Within r2SCAN+U+rVV10 shifted to the HSE06 gap, Cs2CaMnBr6 in P-3m1 is found to have a refractive index at long wavelengths of 1.78, an electronic permittivity of 3.18, a refractive index at 589 nm of 1.82, a birefringence at long wavelengths of 0.011, a birefringence at 589 nm of 0.012 and a Abbe number of 34.

Within r2SCAN+rVV10 shifted to the HSE06 gap, SnN2F2 in Cm is found to have a refractive index at long wavelengths of 1.63, an electronic permittivity of 2.66, a refractive index at 589 nm of 1.66, a birefringence at long wavelengths of 0.099, a birefringence at 589 nm of 0.104 and a Abbe number of 25.

Within r2SCAN+rVV10 shifted to the HSE06 gap, C32H30Ag2N4O8 in P-1 is found to have a refractive index at long wavelengths of 1.86, an electronic permittivity of 3.44, a refractive index at 589 nm of 1.92, a birefringence at long wavelengths of 0.392, a birefringence at 589 nm of 0.461 and a Abbe number of 16.

Within r2SCAN shifted to the HSE06 gap, La2Si2O7 in P1 is found to have a refractive index at long wavelengths of 1.80, an electronic permittivity of 3.24, a refractive index at 589 nm of 1.82, a birefringence at long wavelengths of 0.029, a birefringence at 589 nm of 0.030 and a Abbe number of 57. In experiments on La2Si2O7 (phase not stated), the refractive index is 1.752 (at 589 nm, least principal value).

Within r2SCAN shifted to the HSE06 gap, NdAlO3 perovskite in R-3c is found to have a refractive index at long wavelengths of 1.99, an electronic permittivity of 3.96, a refractive index at 589 nm of 2.02, a birefringence at long wavelengths of 0.029, a birefringence at 589 nm of 0.030 and a Abbe number of 51.

Within r2SCAN shifted to the HSE06 gap, BaMgAsH in P3m1 is found to have a refractive index at long wavelengths of 2.66, an electronic permittivity of 7.07, a refractive index at 589 nm of 2.98, a birefringence at long wavelengths of 0.079, a birefringence at 589 nm of 0.109 and an onset of direct absorption at 1 per μm of 2.93 eV.

CaLuIO6 in P-31c was studied in r2SCAN shifted to the HSE06 gap, where its refractive index at long wavelengths equals 1.82, its electronic permittivity equals 3.32, its refractive index at 589 nm equals 1.85, its birefringence at long wavelengths equals 0.077, its birefringence at 589 nm equals 0.082 and its Abbe number equals 45.

AuInO2 in P6_3/mmc was studied in r2SCAN shifted to the HSE06 gap, where its refractive index at long wavelengths equals 2.29, its electronic permittivity equals 5.25, its refractive index at 589 nm equals 2.40, its birefringence at long wavelengths equals 0.185, its birefringence at 589 nm equals 0.249 and its onset of direct absorption at 1 per μm equals 3.39 eV.

Within r2SCAN shifted to the HSE06 gap, Ba6PtO5 in C2/m is found to have a refractive index at long wavelengths of 2.25, an electronic permittivity of 5.06, a refractive index at 589 nm of 2.41, a birefringence at long wavelengths of 0.010, a birefringence at 589 nm of 0.026 and a Abbe number of 9.1.

C19H13BrOS in P-1 was studied in r2SCAN+rVV10 shifted to the HSE06 gap, where its refractive index at long wavelengths equals 1.97, its electronic permittivity equals 3.88, its refractive index at 589 nm equals 2.09, its birefringence at long wavelengths equals 0.628, its birefringence at 589 nm equals 0.828 and its Abbe number equals 8.4.

Within r2SCAN+U+rVV10 shifted to the HSE06 gap, CsBaCrCl6 in P312 is found to have a refractive index at long wavelengths of 1.65, an electronic permittivity of 2.71, a refractive index at 589 nm of 1.68, a birefringence at long wavelengths of 0.021, a birefringence at 589 nm of 0.022 and a Abbe number of 32.

Rb2MoI2Br4 in C2/m was studied in r2SCAN+U+rVV10 shifted to the HSE06 gap, where its refractive index at long wavelengths equals 2.10, its electronic permittivity equals 4.41, its refractive index at 589 nm equals 2.51, its birefringence at long wavelengths equals 0.035, its birefringence at 589 nm equals 0.564 and its onset of direct absorption at 1 per μm equals 1.70 eV.

Within r2SCAN shifted to the HSE06 gap, Cu6Fe2SnS8 in P-4m2 is found to have a refractive index at long wavelengths of 3.40, an electronic permittivity of 11.5, a refractive index at 589 nm of 4.07, a birefringence at long wavelengths of 0.054, a birefringence at 589 nm of 0.138 and an onset of direct absorption at 1 per μm of 1.37 eV.

Within r2SCAN shifted to the HSE06 gap, YSb3O9 in Cmcm is found to have a refractive index at long wavelengths of 1.91, an electronic permittivity of 3.65, a refractive index at 589 nm of 1.94, a birefringence at long wavelengths of 0.079, a birefringence at 589 nm of 0.080 and a Abbe number of 37.

TlSnVCl6 in P312 was studied in r2SCAN+U+rVV10 shifted to the HSE06 gap, where its refractive index at long wavelengths equals 2.04, its electronic permittivity equals 4.16, its refractive index at 589 nm equals 1.52, its birefringence at long wavelengths equals 0.192, its birefringence at 589 nm equals 0.592 and its onset of direct absorption at 1 per μm equals 1.76 eV.

Cs5AsS4Cl2 in Amm2 was studied in r2SCAN+rVV10 shifted to the HSE06 gap, where its refractive index at long wavelengths equals 1.78, its electronic permittivity equals 3.17, its refractive index at 589 nm equals 1.82, its birefringence at long wavelengths equals 0.014, its birefringence at 589 nm equals 0.015 and its Abbe number equals 24.

ZnSe2O5 in Pbcn was studied in r2SCAN shifted to the HSE06 gap, where its refractive index at long wavelengths equals 1.98, its electronic permittivity equals 3.92, its refractive index at 589 nm equals 2.03, its birefringence at long wavelengths equals 0.085, its birefringence at 589 nm equals 0.087 and its Abbe number equals 28.

Tl(H2)(SH) in Pmc2_1 was studied in r2SCAN+rVV10 shifted to the HSE06 gap, where its refractive index at long wavelengths equals 2.10, its electronic permittivity equals 4.42, its refractive index at 589 nm equals 2.25, its birefringence at long wavelengths equals 0.183, its birefringence at 589 nm equals 0.247 and its Abbe number equals 9.4.

Within r2SCAN+U shifted to the HSE06 gap, CoCrPaO6 in P-1 is found to have a refractive index at long wavelengths of 2.37, an electronic permittivity of 5.62, a refractive index at 589 nm of 2.58, a birefringence at long wavelengths of 0.192, a birefringence at 589 nm of 0.228 and an onset of direct absorption at 1 per μm of 2.21 eV.

YCuSe2 in P3m1 was studied in r2SCAN shifted to the HSE06 gap, where its refractive index at long wavelengths equals 2.78, its electronic permittivity equals 7.75, its refractive index at 589 nm equals 3.14, its birefringence at long wavelengths equals 0.012, its birefringence at 589 nm equals 0.019 and its onset of direct absorption at 1 per μm equals 2.52 eV.

Within r2SCAN+rVV10 shifted to the HSE06 gap, K3Tl2US6 in P-1 is found to have a refractive index at long wavelengths of 3.07, an electronic permittivity of 9.43, a refractive index at 589 nm of 2.42, a birefringence at long wavelengths of 1.045, a birefringence at 589 nm of 0.256 and an onset of direct absorption at 1 per μm of 0.76 eV.

Within r2SCAN shifted to the HSE06 gap, K3Ta3O6(BO3)2 in P-62m is found to have a refractive index at long wavelengths of 1.91, an electronic permittivity of 3.63, a refractive index at 589 nm of 1.95, a birefringence at long wavelengths of 0.031, a birefringence at 589 nm of 0.038 and a Abbe number of 30.

KPF6 in R-3 was studied in r2SCAN shifted to the HSE06 gap, where its refractive index at long wavelengths equals 1.38, its electronic permittivity equals 1.90, its refractive index at 589 nm equals 1.38, its birefringence at long wavelengths equals 0.007, its birefringence at 589 nm equals 0.007 and its Abbe number equals 150.

Cs2PaIBr5 in I4mm was studied in r2SCAN+rVV10 shifted to the HSE06 gap, where its refractive index at long wavelengths equals 1.77, its electronic permittivity equals 3.14, its refractive index at 589 nm equals 1.80, its birefringence at long wavelengths equals 0.017, its birefringence at 589 nm equals 0.021 and its Abbe number equals 37.

Within r2SCAN+U shifted to the HSE06 gap, BiCrF5 in C2/c is found to have a refractive index at long wavelengths of 1.62, an electronic permittivity of 2.64, a refractive index at 589 nm of 1.65, a birefringence at long wavelengths of 0.035, a birefringence at 589 nm of 0.055 and a Abbe number of 26.

Within r2SCAN shifted to the HSE06 gap, Ac(HF)(BF4)2F in P21/m is found to have a refractive index at long wavelengths of 1.38, an electronic permittivity of 1.91, a refractive index at 589 nm of 1.39, a birefringence at long wavelengths of 0.007, a birefringence at 589 nm of 0.007 and a Abbe number of 130.

ZnV2O2F8 in P-1 was studied in r2SCAN+rVV10 shifted to the HSE06 gap, where its refractive index at long wavelengths equals 1.67, its electronic permittivity equals 2.79, its refractive index at 589 nm equals 1.70, its birefringence at long wavelengths equals 0.179, its birefringence at 589 nm equals 0.187 and its Abbe number equals 35.

C13H9N3O5 in P2_1 was studied in r2SCAN+rVV10 shifted to the HSE06 gap, where its refractive index at long wavelengths equals 1.91, its electronic permittivity equals 3.63, its refractive index at 589 nm equals 2.01, its birefringence at long wavelengths equals 0.380, its birefringence at 589 nm equals 0.466 and its Abbe number equals 9.1.

Within r2SCAN shifted to the HSE06 gap, Tl3PO4 in P6_3 is found to have a refractive index at long wavelengths of 2.08, an electronic permittivity of 4.32, a refractive index at 589 nm of 2.17, a birefringence at long wavelengths of 0.043, a birefringence at 589 nm of 0.060 and a Abbe number of 16.

HgMnCl4 in R-3m was studied in r2SCAN+U+rVV10 shifted to the HSE06 gap, where its refractive index at long wavelengths equals 1.93, its electronic permittivity equals 3.72, its refractive index at 589 nm equals 1.97, its birefringence at long wavelengths equals 0.038, its birefringence at 589 nm equals 0.040 and its Abbe number equals 27.

Within r2SCAN shifted to the HSE06 gap, CoPTe in Pca2_1 is found to have a refractive index at long wavelengths of 4.49, an electronic permittivity of 20.2, a refractive index at 589 nm of 5.94, a birefringence at long wavelengths of 0.204, a birefringence at 589 nm of 0.330 and an onset of direct absorption at 1 per μm of 1.43 eV.

Within r2SCAN+U+rVV10 shifted to the HSE06 gap, ordered Rb0.5K0.5FeBr4 in P-1 is found to have a refractive index at long wavelengths of 1.81, an electronic permittivity of 3.29, a refractive index at 589 nm of 1.92, a birefringence at long wavelengths of 0.032, a birefringence at 589 nm of 0.041 and a Abbe number of 8.2.